First-principles data

r2SCAN meta-GGA gives Ga2LaRh (space group P2_1/m, No. 11) a 5d-projected electron count per La site in the occupied bands of 2.1, a centroid of the occupied La 5d PDOS (EF = 0) of -2.86 eV, a 4f-projected electron count per La site in the occupied bands of 0.2, a centroid of the occupied La 4f PDOS (EF = 0) of -1.85 eV, a 4d-projected electron count per Rh site in the occupied bands of 8.3 and a centroid of the occupied Rh 4d PDOS (EF = 0) of -2.77 eV.